Calculated properties

crystal, system, method, remark, result
OH-terminated α-cristobalite SiO2(101) with 4.9 single Si-OH groups per nm², "band of the bend of NH bonded to C and Hf (the lower in wavenumber of 2 such; one mode per cell) at the reacting site after the step O-HfCl3* + MeNH2 → O-HfCl2(NHMe)* + HCl (earlier: HfCl4 binds at O-H and loses Cl as HCl), 1.6 nm² supercell", r²SCAN+rVV10, "such values missed their lab check in r2SCAN+rVV10; the product may have lower forms; less sure, as it couples to atoms that were held", harmonic frequency ω 551 1/cm; harmonic band position after H → D exchange 420 1/cm
bare Mo(110), "band of the bend of CH bonded to two C and three Mo (mixed with the bend of CH bonded to two C, Mo and Pt; the 3rd highest in wavenumber of 4 such; 2 modes per cell) at the reacting site after the step Pt(MeCp)Me3 → Pt(MeCp)Me2* + Me*, 1.1 nm² cell", PBEsol, "such values missed their lab check in r2SCAN+rVV10; other bonds also changed, which the equation doesn't show; the product may have lower forms", mean harmonic wavenumber weighted by IR intensity 947 1/cm
"Si(100)-(2×1), with one OH and one H on each dimer, and every OH on the same side of the row", "band of the Si-O stretch of O bonded to Hf and Si (mixed with the Hf-O stretch of O bonded to Hf and Si; one mode per cell) at the reacting site before the step O-H* + O-HfCl3* → (O)2HfCl2* + HCl (earlier: HfCl4 binds at O-H and loses Cl as HCl), 1.2 nm² cell", rev-vdW-DF2, -, harmonic frequency ω 908 1/cm
hydroxylated (0001) surface of α-Al2O3 at a bridging OH coverage of 15.3 nm⁻², "band of the antisymmetric Ru-C stretch of C bonded to O and Ru (mixed with the skeletal bend at Ru bonded to six C and O; one mode per cell) at the reacting site after the step Ru(chd)(CO)3 → Ru(chd)(CO)2* + CO (chd = 1,3-cyclohexadiene), 1.4 nm² supercell", rev-vdW-DF2, such values missed their lab check in r2SCAN+rVV10; the product may have lower forms, harmonic frequency ω 482 1/cm